Calculated properties

According to HSE12s, substitutional Mn on the Si site (Mn(Si)) in trigonal Ge₂Si in #157 (substituted fraction x = 1/12) has a largest single-site spin moment (m_max) of 4.108 Bohr magnetons.
At the HSE06 level, a (110) thin film of Ru₄RhAl₅ (~9 Å slab cut parallel to {310} of the cubic parent structure, with Pt occupying the outermost Al sites) shows a calculated VBM–CBM gap of 0.00 eV.